According to HSE06 on r2SCAN geometries, an O atom (bonded to 3 In and 1 Ga; 3.10 Å from the defect) at an O vacancy holding two H (charge 0; as two H on metals; the missing O was bonded to 2 In, 1 Ga and 1 Zn; nearest metals Ga at 2.0 Å, In at 2.4 Å, Zn at 2.4 Å, In at 2.5 Å and In at 3.2 Å) in amorphous In-Ga-Zn-O (In:Ga:Zn = 4:1:1) (remark: such values missed their lab check; a learned potential made the glass) has a ¹⁷O quadrupole coupling constant (C_Q) of 3.47 MHz. According to HSE06 on r2SCAN geometries, an O atom (bonded to 4 Ga at 1.83 to 2.13 Å) in a-Ga$_2$O$_3$ (quenched, defect-free, sample ID 2) (remark: such values missed their lab check; a learned potential made the glass) has a ¹⁷O quadrupole coupling constant (C_Q) of -3.36 MHz. At the HSE06 on r2SCAN geometries level, an O atom (bonded to 1 In, 1 Ga and 2 Zn at 1.86 to 2.33 Å) in amorphous InGaZnO4 of low density (5.53 g/cm³) (defect-free, quenched sample 2) (remark: such values missed their lab check; a learned potential made the glass) shows a ¹⁷O quadrupole coupling constant (C_Q) of -3.64 MHz. According to HSE06 on r2SCAN geometries, an O atom (bonded to 2 Ga and 1 Zn at 1.83 to 1.94 Å) in amorphous In-Ga-Zn-O (In:Ga:Zn = 2:2:1) (quenched, defect-free, sample ID 8) (remark: such values missed their lab check; a learned potential made the glass) has a ¹⁷O quadrupole coupling constant (C_Q) of 6.05 MHz.